{"compound": "F occupying the oxygen site in underdense a-InGaZnO4 (ρ = 4.75 g cm⁻³)", "system": "site-averaged value", "method": "HSE06 (relaxed in HSE06) + transition-state theory with r2SCAN prefactors", "remark": "a learned potential made the glass; not checked against measurements; a lower hop is often missed; one hop doesn't show how mobile it is", "log₁₀(k/s⁻¹) for the lowest-barrier F hop to another site, q = +1, 100 °C": -8.4, "log₁₀(k/s⁻¹) for the lowest-barrier F hop to another site, q = +1, 250 °C": -2.2, "log₁₀(k/s⁻¹) for the lowest-barrier F hop to another site, q = +1, 400 °C": 1.3}
{"compound": "V_O in a-In-Mg-Zn-O (In:Mg:Zn = 3:1:2)", "system": "site-averaged value", "method": "HSE06 + transition-state theory with r2SCAN prefactors", "remark": "a learned potential made the glass; not checked against measurements", "base-10 logarithm of the transition-state-theory rate (per second) for the lowest-barrier vacancy hop, q = +2, 100 °C": 2.8, "base-10 logarithm of the transition-state-theory rate (per second) for the lowest-barrier vacancy hop, q = +2, 250 °C": 5.7, "base-10 logarithm of the transition-state-theory rate (per second) for the lowest-barrier vacancy hop, q = +2, 400 °C": 7.4}
{"compound": "F interstitial in an amorphous Ga-Zn mixed oxide (Ga:Zn = 1:5 by moles of metal)", "system": "site-averaged value", "method": "DD-PBE0 + transition-state theory with r2SCAN prefactors", "remark": "a learned potential made the glass; not checked against measurements; a lower hop is often missed; one hop doesn't show how mobile it is", "log₁₀(k/s⁻¹) for the lowest-barrier F hop to another site, q = -1, 100 °C": 1.6, "log₁₀(k/s⁻¹) for the lowest-barrier F hop to another site, q = -1, 250 °C": 4.7, "log₁₀(k/s⁻¹) for the lowest-barrier F hop to another site, q = -1, 400 °C": 6.5}
{"compound": "interstitial N2 in amorphous Ga-Zn-O (Ga:Zn = 1:1)", "system": "averaged over void-adjacent sites", "method": "HSE06 (relaxed in HSE06) + transition-state theory with r2SCAN prefactors", "remark": "a learned potential made the glass; not checked against measurements; a lower hop is often missed; one hop doesn't show how mobile it is", "log10 of the lowest-barrier hop's rate per second, charge 0, N2 moving to another site, at 100 °C": -8.6, "log10 of the lowest-barrier hop's rate per second, charge 0, N2 moving to another site, at 250 °C": -2.6, "log10 of the lowest-barrier hop's rate per second, charge 0, N2 moving to another site, at 400 °C": 0.7}
{"compound": "H_i in a-In-Al-Zn-O (In:Al:Zn = 3:1:2)", "system": "site-averaged value", "method": "HSE06 + transition-state theory with r2SCAN prefactors", "remark": "a learned potential made the glass; not checked against measurements; in r2SCAN it would probably ionise first at some sites; a larger cell would probably lower r2SCAN's barrier at most sites", "log₁₀ Γ (Γ in s⁻¹), minimum-barrier hop from metal-bonded H to hydroxyl, charge -1, T = 100 °C": -1.0, "log₁₀ Γ (Γ in s⁻¹), minimum-barrier hop from metal-bonded H to hydroxyl, charge -1, T = 250 °C": 3.1, "log₁₀ Γ (Γ in s⁻¹), minimum-barrier hop from metal-bonded H to hydroxyl, charge -1, T = 400 °C": 5.4}
{"compound": "an interstitial H2 molecule in amorphous In-Ga oxide (In:Ga = 1:2)", "system": "mean over sites beside voids", "method": "DD-PBE0 + transition-state theory with r2SCAN prefactors", "remark": "a learned potential made the glass; not checked against measurements", "log10 of the lowest-barrier hop's rate per second, charge 0, H2 moving to another site, at 100 °C": -0.2, "log10 of the lowest-barrier hop's rate per second, charge 0, H2 moving to another site, at 250 °C": 3.3, "log10 of the lowest-barrier hop's rate per second, charge 0, H2 moving to another site, at 400 °C": 5.3}
{"compound": "interstitial H in amorphous In-Ta oxide (In:Ta = 5:1)", "system": "mean over sites", "method": "HISS + transition-state theory with r2SCAN prefactors", "remark": "a learned potential made the glass; not checked against measurements", "order of magnitude (log10) of the per-second rate at which the proton moves to another O by its lowest-barrier hop at 100 °C, charge state +1": 5.0, "order of magnitude (log10) of the per-second rate at which the proton moves to another O by its lowest-barrier hop at 250 °C, charge state +1": 7.2}
{"compound": "H-occupied O vacancy in amorphous Ga-Zn oxide with Ga:Zn = 2:1", "system": "site-averaged value", "method": "HSE06 (relaxed in HSE06) + transition-state theory with r2SCAN prefactors", "remark": "a learned potential made the glass; not checked against measurements", "log10(k/s⁻¹) of the lowest-barrier metal-to-metal H hop at 100 °C, q = +1": -12.1, "log10(k/s⁻¹) of the lowest-barrier metal-to-metal H hop at 400 °C, q = +1": -0.8}
{"compound": "F_i in a-In-Ga-Zn-O (In:Ga:Zn = 2:1:3)", "system": "site-averaged value", "method": "r2SCAN + transition-state theory", "remark": "a learned potential made the glass; not checked against measurements; a lower hop is often missed; one hop doesn't show how mobile it is", "log₁₀(k/s⁻¹) for the lowest-barrier F hop to another site, q = -1, 100 °C": 0.5, "log₁₀(k/s⁻¹) for the lowest-barrier F hop to another site, q = -1, 250 °C": 4.1, "log₁₀(k/s⁻¹) for the lowest-barrier F hop to another site, q = -1, 400 °C": 6.1}
{"compound": "V_O in a-In-Hf-Zn-O (In:Hf:Zn = 3:1:2)", "system": "site-averaged value", "method": "DD-PBE0 + transition-state theory with r2SCAN prefactors", "remark": "a learned potential made the glass; not checked against measurements", "base-10 logarithm of the transition-state-theory rate (per second) for the lowest-barrier vacancy hop, q = +2, 100 °C": 5.5}
{"compound": "H-occupied O vacancy in amorphous In-Ga oxide with In:Ga = 1:1", "system": "site-averaged value", "method": "HISS + transition-state theory with r2SCAN prefactors", "remark": "a learned potential made the glass; not checked against measurements; in r2SCAN it would probably ionise first at some sites", "log10(k/s⁻¹) of the lowest-barrier metal-to-metal H hop at 100 °C, q = +1": -8.9, "log10(k/s⁻¹) of the lowest-barrier metal-to-metal H hop at 250 °C, q = +1": -2.5}
{"compound": "H interstitial in an amorphous Sn-Zn mixed oxide (Sn:Zn = 2:1 by moles of metal)", "system": "site-averaged value", "method": "HSE06 + transition-state theory with r2SCAN prefactors", "remark": "a learned potential made the glass; not checked against measurements; in r2SCAN it would probably ionise first at most sites; a larger cell would probably lower r2SCAN's barrier at some sites", "log10(k/s⁻¹) of the lowest-barrier metal-to-metal H hop at 100 °C, q = -1": 2.4, "log10(k/s⁻¹) of the lowest-barrier metal-to-metal H hop at 250 °C, q = -1": 5.5, "log10(k/s⁻¹) of the lowest-barrier metal-to-metal H hop at 400 °C, q = -1": 7.2}
{"compound": "H_i in a-In-Ga-Mg-O (In:Ga:Mg = 1:1:1)", "system": "site-averaged value", "method": "r2SCAN + transition-state theory", "remark": "a learned potential made the glass; not checked against measurements", "order of magnitude (log10) of the per-second rate at which the proton moves to another O by its lowest-barrier hop at 100 °C, charge state +1": 4.7, "order of magnitude (log10) of the per-second rate at which the proton moves to another O by its lowest-barrier hop at 250 °C, charge state +1": 7.1, "order of magnitude (log10) of the per-second rate at which the proton moves to another O by its lowest-barrier hop at 400 °C, charge state +1": 8.4}
{"compound": "interstitial H in amorphous In-Y oxide (In:Y = 5:1)", "system": "mean over sites", "method": "HSE06 + transition-state theory with r2SCAN prefactors", "remark": "a learned potential made the glass; not checked against measurements; in r2SCAN it would probably ionise first at some sites", "log10(k/s⁻¹) of the lowest-barrier metal-to-metal H hop at 100 °C, q = -1": 2.1, "log10(k/s⁻¹) of the lowest-barrier metal-to-metal H hop at 250 °C, q = -1": 5.2, "log10(k/s⁻¹) of the lowest-barrier metal-to-metal H hop at 400 °C, q = -1": 6.9}
{"compound": "H-occupied O vacancy in amorphous In-Si oxide with In:Si = 5:1", "system": "site-averaged value", "method": "r2SCAN + transition-state theory", "remark": "a learned potential made the glass; not checked against measurements; in r2SCAN it would probably ionise first at some sites", "log10(k/s⁻¹) of the lowest-barrier metal-to-metal H hop at 100 °C, q = +1": -4.7, "log10(k/s⁻¹) of the lowest-barrier metal-to-metal H hop at 250 °C, q = +1": 0.4, "log10(k/s⁻¹) of the lowest-barrier metal-to-metal H hop at 400 °C, q = +1": 3.3}
{"compound": "F on O's site in amorphous Ga-Zn oxide (Ga:Zn = 1:2)", "system": "mean over sites", "method": "DD-PBE0 + transition-state theory with r2SCAN prefactors", "remark": "a learned potential made the glass; not checked against measurements; a lower hop is often missed; one hop doesn't show how mobile it is", "log₁₀(k/s⁻¹) for the lowest-barrier F hop to another site, q = +1, 100 °C": -10.5, "log₁₀(k/s⁻¹) for the lowest-barrier F hop to another site, q = +1, 250 °C": -3.7, "log₁₀(k/s⁻¹) for the lowest-barrier F hop to another site, q = +1, 400 °C": 0.1}
{"compound": "an O vacancy holding one H in amorphous In-Sn-Zn oxide (In:Sn:Zn = 4:1:1)", "system": "mean over sites", "method": "r2SCAN + transition-state theory", "remark": "a learned potential made the glass; not checked against measurements; in r2SCAN it would probably ionise first at some sites", "log₁₀ Γ (Γ in s⁻¹), minimum-barrier hop from metal-bonded H to hydroxyl, charge +1, T = 100 °C": 1.9, "log₁₀ Γ (Γ in s⁻¹), minimum-barrier hop from metal-bonded H to hydroxyl, charge +1, T = 250 °C": 5.1, "log₁₀ Γ (Γ in s⁻¹), minimum-barrier hop from metal-bonded H to hydroxyl, charge +1, T = 400 °C": 7.0}
{"compound": "an interstitial N2 molecule in amorphous In-Ga-Zn oxide (In:Ga:Zn = 2:1:2)", "system": "mean over sites beside voids", "method": "r2SCAN + transition-state theory", "remark": "a learned potential made the glass; not checked against measurements; a lower hop is often missed; one hop doesn't show how mobile it is", "log10 of the lowest-barrier hop's rate per second, charge 0, N2 moving to another site, at 100 °C": -3.5, "log10 of the lowest-barrier hop's rate per second, charge 0, N2 moving to another site, at 250 °C": 1.0, "log10 of the lowest-barrier hop's rate per second, charge 0, N2 moving to another site, at 400 °C": 3.4}